Calculated properties

Compound	Case	Method	Remark	Result
reaction Al(iPr-amd)(CH3)2* → Al(iPr-amd)(CH3)* + CH3* on Al/Cu-terminated θ-CuAl2(101)	iPr-amd: N,N'-diisopropylacetamidinate	optB88-vdW//rev-vdW-DF2	this method puts whole depositions too far uphill	reaction energy for separately adsorbed reactants and products -0.41 eV
PH3* → PH2* + H* on η2-CuAl(001) (Al/Cu-terminated, axis convention b < c < a)	-	r2SCAN+rVV10//rev-vdW-DF2	not checked against measurements	reaction energy for separately adsorbed reactants and products -0.74 eV
Si3H8(ads) → SiH3SiHSiH3(ads) + H(ads) on acac-precovered (1.9 nm⁻²) Ni/Si-terminated NiSi(111)	1.54 nm² cell, acac: acetylacetonate	RPBE//rev-vdW-DF2	not checked against measurements; an adsorbed state may be short-lived	reaction energy for separately adsorbed reactants and products -0.80 eV
unpassivated hexagonal La2O3(0001)	etch step *La + *OH + HF(g) → *La-F + H2O(g) (HF turning OH into H2O; once the site has reacted with 1 HF), 1.20 nm² cell	RPBE//r2SCAN+rVV10	not checked against measurements; other bonds change too	reaction energy from separated reactants to separated products at the most favorable site found -0.87 eV
amorphous-phase ZrSiO4	reaction Si-O + H2 → Si-H + H-O of one molecule with one Si-O bond, at one 1.59 Å bond picked for a low transition state, with the attacked Si bonded to 4 O, and the leaving O to 1 Si and 1 Zr at an angle of 126° to the bond	r2SCAN on r2SCAN+rVV10 geometries	the same calculation in r2SCAN+rVV10 missed its lab check on reaction energies; a learned potential made the glass; other bonds change too; the search is unsure in glasses with a metal; the attacked bond doesn't fully break	energy of reaction from the separated gas molecule and glass, negative when energetically favored 1.22 eV
the reaction Ti(N(CH3)2)3(Cp)* → Ti(CH3NCH2)(N(CH3)2)2(Cp)* + H* on Si/Ti-terminated C54-TiSi2(131) (axes a < b < c)	-	optB88-vdW//rev-vdW-DF2	this method puts whole depositions too far uphill; an adsorbate's ring lies on the surface, and has nearly left its metal; a bond is so stretched that an adsorbate may be little more than its pieces	reaction energy for separately adsorbed reactants and products -0.38 eV
non-crystalline SiBCN with 8 atom % H (represented by Si28B24N54C8H10)	reaction B-C + HBr → B-Br + H-C of one molecule with one B-C bond, at one 1.72 Å bond picked for a low transition state, with the attacked B bonded to 1 N and 2 C, and the leaving C to 4 B at angles of 87°, 109° and 119° to the bond	r2SCAN on r2SCAN+rVV10 geometries	the same calculation in r2SCAN+rVV10 missed its lab check on reaction energies; the glass is a bond-switching model; this glass's gap and easiest reactions may be those of defects; the molecule splits at another bond first	energy of reaction from the separated gas molecule and glass, negative when energetically favored -0.61 eV
amorphous Si42C10O64 cell representing H-free SiOC with 9 at.% C	reaction Si-C + CH3OH → Si-OCH3 + H-C of one molecule with one Si-C bond, at one 2.05 Å bond picked for a low transition state, with the attacked Si bonded to 2 O and 2 C, and the leaving C to 4 Si at angles of 100°, 101° and 113° to the bond	PBE0-D3(BJ) on r2SCAN+rVV10 geometries	the same calculation in r2SCAN+rVV10 missed its lab check on reaction energies; the glass is a bond-switching model	energy of reaction from the separated gas molecule and glass, negative when energetically favored -0.85 eV
reaction Al(CH3CH(CH2)CH3)(CH3O)* → Al(CH3CH(CH2)CH3)* + CH3O* on Al-terminated D023-ZrAl3(110)	-	rev-vdW-DF2	this method puts whole depositions too far uphill	reaction energy for separately adsorbed reactants and products 0.20 eV
*CF3C(O)O → *CF2C(O)O + *F on Ir(111) predosed with fluorine to 7.8 atoms nm⁻²	1.03 nm² cell	optB88-vdW//rev-vdW-DF2	not checked against measurements	reaction energy for separately adsorbed reactants and products 0.96 eV
otherwise H-covered Si(110)	reaction SnCl3* + H* → SnCl2* + HCl(g) (elimination from an adsorbed fragment; the group's Cl leaves with the other site's H, and its Sn atom bonds to that site) at two bonded surface atoms (Ge-SnCl3 and Ge-H), 1.25 nm² cell	HSE06-D3(BJ)//r2SCAN+rVV10 with a CCSD(T) cluster correction	not checked against measurements	reaction energy ΔE with the products at infinite separation 2.15 eV; E_adsorbed products − E_reactants, before desorption 2.06 eV; desorption energy E_des of the gaseous product 0.09 eV
the reaction Ni(CH2CHCH2)* → Ni* + CH2CHCH2* on Si-terminated NiSi2(111) precovered with 15.6 Ni per nm²	1.15 nm² cell	optB88-vdW//rev-vdW-DF2	this method puts whole depositions too far uphill	reaction energy for separately adsorbed reactants and products 0.60 eV
surface reaction Ta(CH3O)4(NH)(ads) + H(ads) → Ta(CH3O)3(NH)(ads) + CH3OH(ads) on N-terminated ε-TaN(10-11)	-	rev-vdW-DF2	this method puts whole depositions too far uphill	reaction energy for separately adsorbed reactants and products 0.65 eV
fluorinated (10-10)-oriented wurtzite ZnO, fluorine areal density 11.9×10¹⁴ cm⁻²	ligand transfer F* + Zn(C2H5)2 → C2H5* + ZnF(C2H5), which hands C2H5 to a top Zn atom (originally bonded to 4 F and 1 O), 1.34 nm² cell	HSE06-D3(BJ)//r2SCAN+rVV10	not checked against measurements; other bonds change too; the surface is metastable, as it has a lower form	energy of the separated products relative to the most strongly bound state found 1.51 eV
dissociation of adsorbed CNH2 into adsorbed CNH and H on Mo/Si-terminated tetragonal MoSi2(110)	-	optB88-vdW//rev-vdW-DF2	not checked against measurements	reaction energy for separately adsorbed reactants and products 0.54 eV
SiI3CH3(ads) → SiI2CH3(ads) + I(ads) on HfSi(210) (Si termination, b < c < a setting)	-	optB88-vdW//rev-vdW-DF2	not checked against measurements; an adsorbate has partly split	reaction energy for separately adsorbed reactants and products -0.98 eV
N2H4* → 2 NH2* on NH-precovered Mo(321) (12.6 NH/nm²)	1.11 nm² cell	RPBE//rev-vdW-DF2	not checked against measurements	reaction energy for separately adsorbed reactants and products -3.84 eV
CH3CH2OH* → CH2CH2OH* + H* on Cp-precovered Rh(111) (1.9 Cp/nm²)	1.57 nm² cell	RPBE//rev-vdW-DF2	not checked against measurements	reaction energy for separately adsorbed reactants and products 0.40 eV
the reaction Si3H8* → SiH3SiHSiH3* + H* on Si-terminated Mo3Si(110) precovered with 3.7 N(CH3)2 per nm²	1.35 nm² cell	r2SCAN+rVV10//rev-vdW-DF2	not checked against measurements; the layer rearranges into a higher form than its reference, and a lower one may exist; an adsorbate has partly split; the search may have missed a lower arrangement of the layer	reaction energy for separately adsorbed reactants and products -0.57 eV
reaction Ni(tmeda)Cl* → NiCl* + tmeda* on Ni(111)	tmeda: tetramethylethylenediamine	optB88-vdW//rev-vdW-DF2	this method puts whole depositions too far uphill	reaction energy for separately adsorbed reactants and products 0.79 eV
amorphous SiO2 of low density	reaction Si-O + H2 → Si-H + H-O of one molecule with one Si-O bond, at one 1.62 Å bond picked for a low transition state, with the attacked Si bonded to 4 O, and the leaving O to 2 Si at an angle of 129° to the bond	r2SCAN on r2SCAN+rVV10 geometries	the same calculation in r2SCAN+rVV10 missed its lab check on reaction energies; the glass is a bond-switching model	energy of reaction from the separated gas molecule and glass, negative when energetically favored 1.49 eV
hydrogenated amorphous silicon, with 10% H (modelled as H12Si108)	reaction Si-H + NH3 → Si-NH2 + H2 of one molecule with one Si-H bond, at one 1.51 Å bond picked for a low product, with the attacked Si bonded to 1 H and 3 Si, and the leaving H to 1 Si	r2SCAN on r2SCAN+rVV10 geometries	the same calculation in r2SCAN+rVV10 missed its lab check on reaction energies; a learned potential made the glass; some cells of the glass have a lower form	ΔE_r (free gas + empty glass → reacted glass + free gaseous byproduct, < 0 if favorable) -0.36 eV
RuO3(OH)* + H* -> RuO3* + H2O* on Al/Ru-terminated RuAl (110)	-	optB88-vdW//rev-vdW-DF2	this method puts whole depositions too far uphill	reaction energy for separately adsorbed reactants and products 0.82 eV
reaction Pt(Cp)* + O* → Pt(cyclo[CCHCHCHCH])* + OH* on Pt(111)	-	rev-vdW-DF2	this method puts whole depositions too far uphill; an adsorbate's ring lies on the surface, and has nearly left its metal	reaction energy for separately adsorbed reactants and products 0.21 eV